First-principles data

When cotunnite-type PbBr2 (Pnma) (temperature: 600, bands: hse06, doping: 20) is calculated with Boltzmann transport with scattering in proportion to the density of states (r2SCAN's bands fitted to HSE06's, with spin-orbit coupling), the Seebeck coefficient with 10²⁰ electrons per cm³ at 600 K, with scattering in proportion to the density of states is -367 μV/K and the Seebeck coefficient with 10²⁰ holes per cm³ at 600 K, with scattering in proportion to the density of states is 410 μV/K.